Relaxed structures from a DFT study of La at the Σ9 (114)[1-10] symmetric tilt grain boundary in bcc Mo

They can include metastable forms and reference structures, such as a clean host or a free molecule. Learned potentials proposed many of the starting structures, and made any amorphous part.

A periodic cell (1 La and 143 Mo atoms), relaxed in r2SCAN with the first 20 atoms held:
144
Lattice="8.9117 0 0 0 9.4523 0 0 0 27.2938" pbc="T T T"
Mo 1.114 3.699 0.082
Mo 5.57 3.699 0.082
Mo 3.342 8.425 0.082
Mo 7.798 8.425 0.082
Mo 1.114 1.07 0.304
Mo 5.57 1.07 0.304
Mo 3.342 5.796 0.304
Mo 7.798 5.796 0.304
Mo 3.342 3.192 1.466
Mo 7.798 3.192 1.466
Mo 1.114 7.918 1.466
Mo 5.57 7.918 1.466
Mo 3.342 0.528 25.355
Mo 7.798 0.528 25.355
Mo 1.114 5.255 25.355
Mo 5.57 5.255 25.355
Mo 3.342 3.078 26.033
Mo 7.798 3.078 26.033
Mo 1.114 7.804 26.033
Mo 5.57 7.804 26.033
Mo 3.343 0.625 2.08
Mo 7.798 0.625 2.08
Mo 1.114 5.35 2.078
Mo 5.57 5.351 2.077
Mo 3.344 7.384 2.849
Mo 7.799 7.384 2.85
Mo 1.116 2.659 2.853
Mo 5.571 2.659 2.852
Mo 1.115 0.059 3.544
Mo 5.571 0.058 3.546
Mo 3.344 4.784 3.548
Mo 7.799 4.784 3.548
Mo 3.342 2.126 4.335
Mo 7.799 2.126 4.335
Mo 1.115 6.852 4.336
Mo 5.571 6.851 4.336
Mo 5.571 4.249 5.032
Mo 1.116 4.251 5.031
Mo 3.344 8.976 5.032
Mo 7.798 8.976 5.032
Mo 1.116 1.617 5.797
Mo 5.571 1.619 5.792
Mo 3.344 6.344 5.791
Mo 7.798 6.344 5.791
Mo 3.344 3.728 6.508
Mo 7.799 3.727 6.508
Mo 1.115 8.452 6.501
Mo 5.571 8.454 6.504
Mo 3.341 1.084 7.294
Mo 7.8 1.084 7.294
Mo 1.115 5.809 7.294
Mo 5.571 5.808 7.301
Mo 1.114 3.201 7.99
Mo 5.57 3.194 7.996
Mo 3.338 7.922 7.998
Mo 7.803 7.922 7.999
Mo 5.57 0.567 8.742
Mo 3.338 5.297 8.745
Mo 7.803 5.297 8.746
Mo 1.115 0.575 8.761
Mo 3.347 2.687 9.469
Mo 7.794 2.687 9.47
Mo 1.115 7.408 9.459
Mo 5.571 7.41 9.464
Mo 3.35 0.014 10.24
Mo 7.792 0.014 10.24
Mo 1.115 4.757 10.254
Mo 5.571 4.753 10.272
Mo 1.115 2.116 10.925
Mo 5.572 2.122 10.956
Mo 3.348 6.879 10.962
Mo 7.796 6.879 10.962
Mo 3.416 4.197 11.655
Mo 7.727 4.197 11.656
Mo 1.117 8.888 11.669
Mo 5.572 8.908 11.665
Mo 3.372 1.573 12.335
Mo 7.772 1.572 12.334
Mo 1.116 6.414 12.365
Mo 5.572 6.391 12.362
Mo 1.117 0.905 13.718
Mo 5.573 0.985 13.72
La 1.117 3.631 13.736
Mo 3.404 5.812 13.74
Mo 7.741 5.811 13.74
Mo 5.562 3.613 13.827
Mo 3.357 8.363 13.995
Mo 7.778 8.362 13.998
Mo 3.371 1.517 15.148
Mo 7.77 1.517 15.147
Mo 5.57 6.297 15.136
Mo 1.113 6.317 15.151
Mo 3.412 4.126 15.826
Mo 7.728 4.125 15.824
Mo 1.113 8.806 15.775
Mo 5.569 8.827 15.783
Mo 5.57 2.04 16.535
Mo 1.114 2.046 16.552
Mo 3.349 6.784 16.553
Mo 7.79 6.784 16.554
Mo 5.57 4.657 17.223
Mo 3.346 9.384 17.238
Mo 7.793 9.384 17.238
Mo 1.113 4.664 17.25
Mo 3.347 2.593 18.031
Mo 7.794 2.593 18.031
Mo 1.114 7.318 18.036
Mo 5.57 7.318 18.031
Mo 1.114 0.478 18.711
Mo 5.57 0.47 18.732
Mo 3.337 5.202 18.75
Mo 7.804 5.202 18.749
Mo 1.115 3.099 19.493
Mo 5.571 3.095 19.488
Mo 3.337 7.828 19.493
Mo 7.802 7.828 19.493
Mo 3.341 0.988 20.199
Mo 7.799 0.989 20.199
Mo 1.114 5.714 20.203
Mo 5.57 5.712 20.194
Mo 3.343 3.631 20.994
Mo 7.799 3.631 20.994
Mo 1.115 8.357 20.994
Mo 5.571 8.359 20.992
Mo 1.114 1.516 21.69
Mo 5.571 1.517 21.696
Mo 3.344 6.246 21.703
Mo 7.797 6.246 21.704
Mo 1.115 4.141 22.446
Mo 5.57 4.14 22.447
Mo 3.344 8.869 22.446
Mo 7.798 8.869 22.445
Mo 3.342 2.02 23.161
Mo 7.798 2.02 23.161
Mo 1.114 6.747 23.159
Mo 5.57 6.747 23.159
Mo 3.343 4.682 23.949
Mo 7.799 4.682 23.948
Mo 1.115 9.408 23.949
Mo 5.571 9.407 23.947
Mo 1.115 2.557 24.655
Mo 5.571 2.557 24.656
Mo 3.344 7.283 24.661
Mo 7.798 7.283 24.661

A periodic cell (1 La and 144 Mo atoms), relaxed in r2SCAN with the first 20 atoms held:
145
Lattice="8.9117 0 0 0 9.4523 0 0 0 27.2938" pbc="T T T"
Mo 1.114 3.699 0.082
Mo 5.57 3.699 0.082
Mo 3.342 8.425 0.082
Mo 7.798 8.425 0.082
Mo 1.114 1.07 0.304
Mo 5.57 1.07 0.304
Mo 3.342 5.796 0.304
Mo 7.798 5.796 0.304
Mo 3.342 3.192 1.466
Mo 7.798 3.192 1.466
Mo 1.114 7.918 1.466
Mo 5.57 7.918 1.466
Mo 3.342 0.528 25.355
Mo 7.798 0.528 25.355
Mo 1.114 5.255 25.355
Mo 5.57 5.255 25.355
Mo 3.342 3.078 26.033
Mo 7.798 3.078 26.033
Mo 1.114 7.804 26.033
Mo 5.57 7.804 26.033
Mo 3.342 0.621 2.066
Mo 7.797 0.622 2.065
Mo 1.114 5.347 2.064
Mo 5.569 5.347 2.066
Mo 1.115 2.649 2.838
Mo 5.57 2.648 2.84
Mo 3.343 7.377 2.831
Mo 7.798 7.377 2.831
Mo 5.571 0.049 3.532
Mo 1.114 0.051 3.529
Mo 3.343 4.777 3.528
Mo 7.797 4.776 3.528
Mo 3.343 2.115 4.311
Mo 7.796 2.114 4.311
Mo 1.113 6.842 4.308
Mo 5.569 6.841 4.313
Mo 1.114 4.237 5.002
Mo 5.57 4.236 5.008
Mo 3.344 8.966 5.006
Mo 7.796 8.965 5.006
Mo 1.113 1.598 5.766
Mo 5.569 1.6 5.773
Mo 3.345 6.333 5.753
Mo 7.795 6.333 5.752
Mo 3.343 3.709 6.47
Mo 7.795 3.709 6.47
Mo 1.113 8.439 6.471
Mo 5.569 8.438 6.481
Mo 1.113 5.794 7.237
Mo 3.345 1.069 7.253
Mo 7.793 1.068 7.253
Mo 5.569 5.791 7.256
Mo 1.113 3.172 7.941
Mo 5.569 3.173 7.969
Mo 3.343 7.907 7.954
Mo 7.794 7.907 7.954
Mo 1.112 0.542 8.717
Mo 5.569 0.544 8.743
Mo 3.338 5.282 8.672
Mo 7.799 5.282 8.671
Mo 3.343 2.637 9.406
Mo 7.793 2.638 9.405
Mo 1.113 7.388 9.403
Mo 5.569 7.374 9.435
Mo 1.114 4.746 10.161
Mo 5.569 4.725 10.203
Mo 3.358 9.438 10.194
Mo 7.779 9.438 10.195
Mo 1.114 2.087 10.874
Mo 3.352 6.856 10.889
Mo 7.787 6.856 10.888
Mo 5.569 2.138 10.981
Mo 3.302 4.222 11.51
Mo 7.839 4.223 11.508
Mo 1.113 8.859 11.615
Mo 5.569 8.876 11.694
Mo 3.311 1.506 12.279
Mo 7.828 1.506 12.276
Mo 5.569 6.28 12.337
Mo 1.113 6.413 12.299
Mo 3.384 8.422 13.402
Mo 7.753 8.419 13.413
Mo 3.324 5.943 13.735
Mo 7.814 5.941 13.733
Mo 1.113 0.791 13.785
Mo 5.571 1.046 13.763
La 1.114 3.638 13.765
Mo 4.392 3.587 13.783
Mo 6.752 3.583 13.782
Mo 3.308 1.43 15.198
Mo 7.83 1.43 15.199
Mo 5.569 6.285 15.153
Mo 1.112 6.401 15.188
Mo 5.569 8.846 15.792
Mo 1.113 8.82 15.881
Mo 3.297 4.185 15.992
Mo 7.84 4.185 15.993
Mo 5.568 2.077 16.516
Mo 1.113 2.039 16.621
Mo 3.35 6.828 16.567
Mo 7.788 6.828 16.567
Mo 1.112 4.7 17.33
Mo 5.568 4.677 17.266
Mo 3.359 9.386 17.302
Mo 7.778 9.386 17.302
Mo 3.345 2.579 18.079
Mo 7.792 2.58 18.08
Mo 1.113 7.34 18.09
Mo 5.569 7.331 18.053
Mo 1.112 0.486 18.784
Mo 5.569 0.486 18.761
Mo 3.343 5.224 18.81
Mo 7.795 5.223 18.81
Mo 5.569 3.106 19.52
Mo 3.344 7.834 19.521
Mo 7.793 7.833 19.521
Mo 1.114 3.105 19.55
Mo 3.344 0.997 20.23
Mo 7.793 0.997 20.23
Mo 1.113 5.729 20.247
Mo 5.569 5.723 20.224
Mo 3.343 3.637 21.019
Mo 7.796 3.636 21.02
Mo 1.114 8.367 21.028
Mo 5.57 8.366 21.017
Mo 1.113 1.523 21.727
Mo 5.569 1.526 21.719
Mo 3.345 6.255 21.732
Mo 7.794 6.255 21.733
Mo 1.114 4.147 22.471
Mo 5.57 4.146 22.465
Mo 3.343 8.873 22.464
Mo 7.795 8.873 22.463
Mo 3.343 2.025 23.178
Mo 7.795 2.025 23.177
Mo 5.569 6.75 23.175
Mo 1.113 6.752 23.18
Mo 3.343 4.683 23.961
Mo 7.798 4.684 23.962
Mo 1.114 9.412 23.967
Mo 5.57 9.409 23.964
Mo 1.114 2.559 24.672
Mo 5.57 2.558 24.67
Mo 3.343 7.282 24.676
Mo 7.798 7.283 24.676

A periodic cell (1 La and 143 Mo atoms), relaxed in r2SCAN with the first 20 atoms held:
144
Lattice="8.9117 0 0 0 9.4523 0 0 0 27.2938" pbc="T T T"
Mo 1.114 3.699 0.082
Mo 5.57 3.699 0.082
Mo 3.342 8.425 0.082
Mo 7.798 8.425 0.082
Mo 1.114 1.07 0.304
Mo 5.57 1.07 0.304
Mo 3.342 5.796 0.304
Mo 7.798 5.796 0.304
Mo 3.342 3.192 1.466
Mo 7.798 3.192 1.466
Mo 1.114 7.918 1.466
Mo 5.57 7.918 1.466
Mo 3.342 0.528 25.355
Mo 7.798 0.528 25.355
Mo 1.114 5.255 25.355
Mo 5.57 5.255 25.355
Mo 3.342 3.078 26.033
Mo 7.798 3.078 26.033
Mo 1.114 7.804 26.033
Mo 5.57 7.804 26.033
Mo 3.342 0.631 2.076
Mo 7.798 0.631 2.076
Mo 1.114 5.357 2.073
Mo 5.57 5.357 2.074
Mo 1.115 2.668 2.856
Mo 5.571 2.668 2.856
Mo 3.343 7.394 2.855
Mo 7.799 7.395 2.851
Mo 1.115 0.071 3.546
Mo 5.572 0.071 3.545
Mo 3.343 4.797 3.545
Mo 7.799 4.798 3.545
Mo 3.343 2.141 4.332
Mo 7.799 2.143 4.333
Mo 1.116 6.87 4.33
Mo 5.57 6.87 4.33
Mo 1.118 4.271 5.029
Mo 5.569 4.27 5.029
Mo 3.344 8.997 5.032
Mo 7.8 8.997 5.031
Mo 1.115 1.639 5.799
Mo 5.571 1.639 5.799
Mo 3.343 6.368 5.794
Mo 7.798 6.366 5.795
Mo 3.342 3.754 6.505
Mo 7.799 3.755 6.506
Mo 1.117 8.482 6.507
Mo 5.568 8.482 6.509
Mo 3.343 1.113 7.288
Mo 7.799 1.113 7.288
Mo 1.115 5.845 7.278
Mo 5.57 5.845 7.278
Mo 1.112 3.226 7.991
Mo 5.574 3.226 7.991
Mo 3.342 7.955 7.996
Mo 7.799 7.96 7.993
Mo 1.113 0.593 8.776
Mo 5.571 0.593 8.775
Mo 3.342 5.322 8.754
Mo 7.799 5.327 8.755
Mo 3.343 2.706 9.459
Mo 7.798 2.714 9.466
Mo 1.112 7.447 9.462
Mo 5.572 7.447 9.462
Mo 3.342 0.065 10.25
Mo 1.11 4.807 10.216
Mo 5.575 4.807 10.217
Mo 7.798 0.078 10.26
Mo 1.11 2.191 10.943
Mo 5.575 2.191 10.943
Mo 7.798 6.94 10.925
Mo 3.343 6.933 10.955
Mo 3.343 4.228 11.677
Mo 7.799 4.256 11.679
Mo 1.114 8.972 11.754
Mo 5.573 8.972 11.754
Mo 1.133 6.388 12.346
Mo 5.553 6.387 12.346
Mo 3.343 1.61 12.362
Mo 7.799 1.702 12.407
Mo 1.28 3.789 13.238
Mo 5.404 3.787 13.241
Mo 7.798 8.449 13.309
Mo 3.34 8.493 13.46
Mo 7.801 5.939 13.709
Mo 1.111 1.186 13.776
Mo 5.578 1.182 13.776
Mo 3.346 5.84 13.764
Mo 3.345 1.55 15.142
Mo 7.801 1.015 15.231
La 7.802 3.756 15.157
Mo 1.148 6.301 15.155
Mo 5.544 6.3 15.156
Mo 3.344 4.109 15.778
Mo 1.176 8.801 15.773
Mo 5.511 8.801 15.776
Mo 3.344 6.775 16.526
Mo 7.801 6.758 16.526
Mo 1.153 1.985 16.593
Mo 5.535 1.985 16.592
Mo 3.344 9.341 17.241
Mo 1.151 4.639 17.258
Mo 5.536 4.639 17.257
Mo 7.798 9.269 17.361
Mo 7.799 2.511 18.038
Mo 3.344 2.556 18.033
Mo 1.124 7.276 18.035
Mo 5.563 7.275 18.036
Mo 7.799 5.146 18.702
Mo 3.344 5.158 18.727
Mo 1.137 0.425 18.759
Mo 5.55 0.426 18.759
Mo 1.118 3.074 19.502
Mo 5.567 3.074 19.502
Mo 3.343 7.784 19.497
Mo 7.798 7.785 19.511
Mo 3.342 0.961 20.204
Mo 7.798 0.975 20.204
Mo 1.105 5.684 20.21
Mo 5.58 5.685 20.21
Mo 3.343 3.607 20.988
Mo 7.799 3.606 20.994
Mo 1.112 8.335 21.001
Mo 5.574 8.335 21.001
Mo 1.116 1.499 21.701
Mo 5.57 1.499 21.701
Mo 3.343 6.218 21.688
Mo 7.799 6.211 21.691
Mo 1.114 4.125 22.452
Mo 5.572 4.125 22.452
Mo 3.343 8.848 22.453
Mo 7.798 8.847 22.455
Mo 3.343 2.006 23.161
Mo 7.799 2.007 23.158
Mo 1.115 6.73 23.166
Mo 5.57 6.73 23.167
Mo 3.343 4.668 23.949
Mo 7.799 4.667 23.945
Mo 1.115 9.398 23.952
Mo 5.57 9.398 23.951
Mo 1.115 2.548 24.662
Mo 5.572 2.548 24.661
Mo 3.342 7.272 24.657
Mo 7.799 7.271 24.655

A periodic cell (1 La and 143 Mo atoms), relaxed in r2SCAN with the first 20 atoms held:
144
Lattice="8.9117 0 0 0 9.4523 0 0 0 27.2938" pbc="T T T"
Mo 1.114 3.699 0.082
Mo 5.57 3.699 0.082
Mo 3.342 8.425 0.082
Mo 7.798 8.425 0.082
Mo 1.114 1.07 0.304
Mo 5.57 1.07 0.304
Mo 3.342 5.796 0.304
Mo 7.798 5.796 0.304
Mo 3.342 3.192 1.466
Mo 7.798 3.192 1.466
Mo 1.114 7.918 1.466
Mo 5.57 7.918 1.466
Mo 3.342 0.528 25.355
Mo 7.798 0.528 25.355
Mo 1.114 5.255 25.355
Mo 5.57 5.255 25.355
Mo 3.342 3.078 26.033
Mo 7.798 3.078 26.033
Mo 1.114 7.804 26.033
Mo 5.57 7.804 26.033
Mo 3.343 0.616 2.078
Mo 7.798 0.618 2.072
Mo 1.114 5.343 2.078
Mo 5.569 5.343 2.079
Mo 1.115 2.642 2.847
Mo 5.571 2.643 2.847
Mo 3.343 7.367 2.85
Mo 7.798 7.365 2.853
Mo 1.116 0.04 3.542
Mo 5.571 0.041 3.543
Mo 3.343 4.763 3.547
Mo 7.799 4.763 3.549
Mo 3.342 2.1 4.331
Mo 7.798 2.1 4.334
Mo 1.116 6.825 4.326
Mo 5.569 6.825 4.326
Mo 1.114 4.219 5.025
Mo 5.572 4.22 5.025
Mo 3.343 8.945 5.025
Mo 7.799 8.944 5.021
Mo 1.116 1.585 5.79
Mo 5.569 1.585 5.79
Mo 3.342 6.303 5.802
Mo 7.799 6.294 5.798
Mo 3.342 3.69 6.509
Mo 7.798 3.687 6.504
Mo 1.112 8.415 6.495
Mo 5.573 8.414 6.495
Mo 3.342 1.039 7.286
Mo 7.797 1.053 7.284
Mo 1.105 5.763 7.28
Mo 5.579 5.764 7.279
Mo 1.117 3.152 7.985
Mo 5.567 3.153 7.984
Mo 3.342 7.863 7.99
Mo 7.798 7.863 7.973
Mo 1.135 0.498 8.731
Mo 5.548 0.499 8.731
Mo 3.342 5.23 8.764
Mo 7.798 5.22 8.791
Mo 3.342 2.624 9.46
Mo 7.798 2.577 9.453
Mo 1.122 7.341 9.46
Mo 5.563 7.342 9.459
Mo 7.798 9.332 10.12
Mo 1.147 4.704 10.23
Mo 5.538 4.706 10.229
Mo 3.342 9.406 10.246
Mo 1.153 2.046 10.898
Mo 5.534 2.045 10.895
Mo 3.343 6.835 10.966
Mo 7.8 6.819 10.967
Mo 3.343 4.161 11.699
Mo 1.179 8.852 11.705
Mo 5.506 8.851 11.706
Mo 7.799 1.053 12.255
La 7.797 3.785 12.324
Mo 1.146 6.347 12.343
Mo 5.543 6.347 12.341
Mo 3.344 1.609 12.356
Mo 1.113 1.164 13.711
Mo 5.575 1.167 13.711
Mo 3.344 5.828 13.724
Mo 7.801 5.92 13.783
Mo 3.343 8.471 14
Mo 1.295 3.761 14.231
Mo 5.388 3.762 14.233
Mo 7.796 8.429 14.161
Mo 3.341 1.571 15.132
Mo 7.798 1.669 15.08
Mo 1.134 6.35 15.147
Mo 5.55 6.349 15.146
Mo 1.112 8.926 15.732
Mo 5.571 8.926 15.731
Mo 3.342 4.183 15.813
Mo 7.798 4.21 15.81
Mo 1.108 2.137 16.543
Mo 5.577 2.136 16.543
Mo 3.342 6.879 16.536
Mo 7.797 6.887 16.561
Mo 3.342 0.008 17.236
Mo 7.798 0.02 17.226
Mo 1.109 4.748 17.271
Mo 5.575 4.749 17.271
Mo 3.343 2.645 18.033
Mo 7.798 2.654 18.025
Mo 1.112 7.388 18.029
Mo 5.573 7.387 18.029
Mo 1.113 0.527 18.714
Mo 5.571 0.527 18.714
Mo 3.342 5.256 18.739
Mo 7.798 5.262 18.736
Mo 1.111 3.151 19.494
Mo 5.574 3.151 19.494
Mo 3.342 7.881 19.489
Mo 7.798 7.886 19.491
Mo 3.343 1.037 20.201
Mo 7.799 1.038 20.2
Mo 1.116 5.769 20.211
Mo 5.569 5.769 20.212
Mo 3.343 3.674 20.992
Mo 7.799 3.675 20.989
Mo 1.117 8.402 20.989
Mo 5.569 8.403 20.989
Mo 1.114 1.554 21.692
Mo 5.571 1.554 21.693
Mo 3.343 6.284 21.697
Mo 7.798 6.282 21.697
Mo 1.117 4.174 22.446
Mo 5.569 4.174 22.445
Mo 3.343 8.901 22.442
Mo 7.799 8.901 22.444
Mo 3.343 2.044 23.162
Mo 7.799 2.046 23.161
Mo 1.116 6.773 23.164
Mo 5.57 6.774 23.164
Mo 3.344 4.699 23.949
Mo 7.799 4.701 23.95
Mo 1.115 9.425 23.949
Mo 5.572 9.425 23.948
Mo 1.115 2.569 24.653
Mo 5.571 2.569 24.655
Mo 3.343 7.296 24.655
Mo 7.799 7.296 24.659

A periodic cell (1 La and 143 Mo atoms), relaxed in r2SCAN with the first 20 atoms held:
144
Lattice="8.9117 0 0 0 9.4523 0 0 0 27.2938" pbc="T T T"
Mo 1.114 3.699 0.082
Mo 5.57 3.699 0.082
Mo 3.342 8.425 0.082
Mo 7.798 8.425 0.082
Mo 1.114 1.07 0.304
Mo 5.57 1.07 0.304
Mo 3.342 5.796 0.304
Mo 7.798 5.796 0.304
Mo 3.342 3.192 1.466
Mo 7.798 3.192 1.466
Mo 1.114 7.918 1.466
Mo 5.57 7.918 1.466
Mo 3.342 0.528 25.355
Mo 7.798 0.528 25.355
Mo 1.114 5.255 25.355
Mo 5.57 5.255 25.355
Mo 3.342 3.078 26.033
Mo 7.798 3.078 26.033
Mo 1.114 7.804 26.033
Mo 5.57 7.804 26.033
Mo 3.343 0.624 2.075
Mo 7.797 0.624 2.075
Mo 1.115 5.349 2.083
Mo 5.569 5.349 2.081
Mo 1.115 2.655 2.844
Mo 5.57 2.658 2.848
Mo 3.344 7.382 2.85
Mo 7.798 7.382 2.849
Mo 1.115 0.057 3.541
Mo 5.571 0.057 3.544
Mo 3.342 4.782 3.543
Mo 7.799 4.782 3.543
Mo 3.343 2.125 4.33
Mo 7.797 2.125 4.33
Mo 1.114 6.849 4.327
Mo 5.57 6.848 4.333
Mo 1.115 4.247 5.034
Mo 5.571 4.245 5.035
Mo 3.342 8.973 5.025
Mo 7.798 8.974 5.025
Mo 1.114 1.619 5.779
Mo 5.57 1.617 5.786
Mo 3.344 6.339 5.792
Mo 7.797 6.339 5.792
Mo 3.346 3.724 6.502
Mo 7.793 3.723 6.501
Mo 1.114 8.449 6.495
Mo 5.57 8.449 6.5
Mo 3.344 1.086 7.28
Mo 7.795 1.086 7.28
Mo 1.113 5.791 7.281
Mo 5.57 5.802 7.294
Mo 1.114 3.194 7.997
Mo 5.569 3.19 8.012
Mo 3.346 7.916 7.982
Mo 7.792 7.917 7.982
Mo 1.113 0.58 8.7
Mo 5.569 0.574 8.739
Mo 3.337 5.289 8.759
Mo 7.801 5.289 8.759
Mo 1.113 7.389 9.43
Mo 3.329 2.691 9.461
Mo 7.81 2.692 9.46
Mo 5.57 7.385 9.456
Mo 3.372 0.036 10.21
Mo 7.766 0.036 10.21
Mo 5.569 4.727 10.244
Mo 1.114 4.762 10.272
Mo 5.57 2.148 11.001
Mo 1.115 2.193 10.953
Mo 3.353 6.864 10.961
Mo 7.786 6.863 10.961
Mo 1.113 8.921 11.427
Mo 5.569 8.906 11.639
Mo 3.328 4.176 11.711
Mo 7.812 4.176 11.711
Mo 3.351 1.637 12.34
Mo 7.79 1.637 12.339
Mo 5.57 6.275 12.338
Mo 1.114 6.386 12.354
La 1.114 0.474 13.746
Mo 5.571 1.045 13.745
Mo 3.316 5.761 13.723
Mo 7.826 5.761 13.723
Mo 7.226 8.287 13.75
Mo 3.911 8.288 13.752
Mo 1.11 3.724 13.968
Mo 5.569 3.689 13.982
Mo 5.569 6.227 15.136
Mo 1.113 6.306 15.121
Mo 3.349 1.551 15.168
Mo 7.788 1.551 15.169
Mo 3.331 4.106 15.744
Mo 7.804 4.107 15.745
Mo 5.569 8.849 15.849
Mo 1.112 8.844 16.046
Mo 5.568 2.072 16.51
Mo 3.354 6.795 16.521
Mo 7.784 6.793 16.52
Mo 1.112 2.104 16.551
Mo 1.113 4.683 17.218
Mo 5.569 4.655 17.233
Mo 3.368 9.404 17.288
Mo 7.769 9.405 17.289
Mo 3.329 2.61 18.038
Mo 7.809 2.61 18.039
Mo 5.569 7.302 18.043
Mo 1.113 7.307 18.058
Mo 3.337 5.201 18.719
Mo 7.8 5.201 18.72
Mo 1.113 0.493 18.793
Mo 5.569 0.487 18.757
Mo 1.113 3.104 19.495
Mo 5.568 3.101 19.48
Mo 3.345 7.823 19.501
Mo 7.793 7.823 19.501
Mo 3.344 0.995 20.215
Mo 7.795 0.995 20.215
Mo 1.113 5.706 20.215
Mo 5.57 5.714 20.199
Mo 3.346 3.634 20.996
Mo 7.794 3.634 20.995
Mo 1.114 8.356 21.003
Mo 5.57 8.357 21
Mo 1.114 1.527 21.715
Mo 5.57 1.523 21.708
Mo 3.343 6.242 21.697
Mo 7.796 6.243 21.697
Mo 1.113 4.146 22.445
Mo 5.57 4.143 22.443
Mo 3.342 8.869 22.452
Mo 7.797 8.868 22.453
Mo 3.342 2.025 23.165
Mo 7.798 2.025 23.166
Mo 1.114 6.748 23.169
Mo 5.569 6.746 23.164
Mo 3.342 4.682 23.952
Mo 7.799 4.682 23.952
Mo 1.115 9.409 23.953
Mo 5.571 9.409 23.951
Mo 1.115 2.555 24.667
Mo 5.571 2.559 24.663
Mo 3.344 7.282 24.658
Mo 7.798 7.283 24.659

A slab (1 La and 144 Mo atoms), relaxed in r2SCAN with the first 20 atoms held:
145
Lattice="8.9117 0 0 0 9.4523 0 0 0 38.85" pbc="T T F"
Mo 3.34 0.533 18.124
Mo 7.796 0.533 18.124
Mo 1.112 5.259 18.124
Mo 5.568 5.259 18.124
Mo 3.34 3.082 18.81
Mo 7.796 3.082 18.81
Mo 1.112 7.808 18.81
Mo 5.568 7.808 18.81
Mo 1.112 3.729 20.151
Mo 5.568 3.729 20.151
Mo 3.34 8.455 20.151
Mo 7.796 8.455 20.151
Mo 1.112 1.107 20.379
Mo 5.568 1.107 20.379
Mo 3.34 5.833 20.379
Mo 7.796 5.833 20.379
Mo 3.34 3.213 21.536
Mo 7.796 3.213 21.536
Mo 1.112 7.939 21.536
Mo 5.568 7.939 21.536
Mo 1.111 1.049 6.497
Mo 5.567 1.049 6.497
Mo 3.34 5.775 6.497
Mo 7.795 5.775 6.497
Mo 1.11 3.508 7.136
Mo 5.566 3.508 7.136
Mo 3.337 8.234 7.136
Mo 7.793 8.234 7.136
Mo 3.338 1.495 7.759
Mo 7.794 1.495 7.759
Mo 1.11 6.221 7.759
Mo 5.566 6.221 7.759
Mo 3.339 4.136 8.454
Mo 7.795 4.136 8.454
Mo 1.111 8.862 8.454
Mo 5.567 8.862 8.454
Mo 1.111 2.075 9.287
Mo 5.567 2.075 9.287
Mo 3.339 6.801 9.287
Mo 7.795 6.801 9.287
Mo 1.11 4.682 10.005
Mo 5.566 4.682 10.005
Mo 3.338 9.408 10.005
Mo 7.794 9.408 10.005
Mo 3.339 2.569 10.749
Mo 7.795 2.569 10.749
Mo 1.111 7.295 10.75
Mo 5.567 7.295 10.749
Mo 1.111 0.455 11.473
Mo 5.567 0.455 11.473
Mo 3.339 5.181 11.473
Mo 7.795 5.181 11.473
Mo 1.111 3.088 12.248
Mo 5.567 3.088 12.248
Mo 3.339 7.814 12.248
Mo 7.795 7.814 12.248
Mo 3.339 0.99 12.961
Mo 7.795 0.99 12.961
Mo 1.111 5.716 12.961
Mo 5.567 5.716 12.961
Mo 3.339 3.627 13.724
Mo 7.795 3.627 13.724
Mo 1.111 8.354 13.724
Mo 5.567 8.354 13.724
Mo 1.111 1.516 14.447
Mo 5.567 1.516 14.447
Mo 3.34 6.242 14.448
Mo 7.795 6.242 14.448
Mo 1.112 4.14 15.204
Mo 5.568 4.14 15.204
Mo 3.34 8.866 15.204
Mo 7.796 8.866 15.204
Mo 3.34 2.019 15.926
Mo 7.796 2.019 15.926
Mo 1.113 6.745 15.926
Mo 5.569 6.745 15.926
Mo 3.341 4.675 16.703
Mo 7.797 4.675 16.703
Mo 1.113 9.402 16.703
Mo 5.569 9.402 16.703
Mo 1.113 2.556 17.424
Mo 5.569 2.556 17.424
Mo 3.341 7.282 17.425
Mo 7.797 7.282 17.424
Mo 3.34 0.648 22.165
Mo 7.796 0.648 22.166
Mo 1.112 5.373 22.169
Mo 5.568 5.375 22.166
Mo 1.113 2.684 22.932
Mo 5.569 2.685 22.932
Mo 3.341 7.411 22.931
Mo 7.796 7.411 22.931
Mo 1.113 0.082 23.629
Mo 5.569 0.083 23.629
Mo 3.341 4.811 23.629
Mo 7.796 4.811 23.63
Mo 3.338 2.154 24.426
Mo 7.796 2.154 24.426
Mo 1.111 6.88 24.423
Mo 5.567 6.881 24.42
Mo 1.111 4.276 25.131
Mo 5.567 4.277 25.13
Mo 3.339 9.004 25.134
Mo 7.795 9.004 25.134
Mo 1.111 1.649 25.888
Mo 5.566 1.648 25.885
Mo 3.338 6.37 25.883
Mo 7.795 6.37 25.883
Mo 3.337 3.756 26.595
Mo 7.796 3.756 26.595
Mo 1.111 8.482 26.603
Mo 5.567 8.483 26.599
Mo 3.337 1.114 27.393
Mo 7.796 1.114 27.393
Mo 1.11 5.839 27.389
Mo 5.566 5.842 27.38
Mo 1.11 3.232 28.109
Mo 5.566 3.224 28.104
Mo 3.337 7.96 28.114
Mo 7.795 7.96 28.114
Mo 1.109 0.619 28.848
Mo 5.565 0.608 28.843
Mo 3.337 5.339 28.849
Mo 7.793 5.339 28.849
Mo 3.341 2.727 29.551
Mo 7.792 2.727 29.551
Mo 1.11 7.459 29.578
Mo 5.566 7.452 29.569
Mo 3.348 0.048 30.391
Mo 7.784 0.048 30.392
Mo 1.11 4.79 30.418
Mo 5.565 4.801 30.37
Mo 1.111 2.15 31.098
Mo 5.565 2.162 31.088
Mo 3.355 6.879 31.082
Mo 7.776 6.879 31.082
Mo 1.107 8.9 31.701
Mo 5.564 8.899 31.697
Mo 3.359 4.228 31.774
Mo 7.773 4.227 31.773
Mo 3.373 1.78 32.355
Mo 7.759 1.78 32.355
Mo 1.109 6.412 32.369
Mo 5.564 6.354 32.358
La 1.111 3.749 33.821
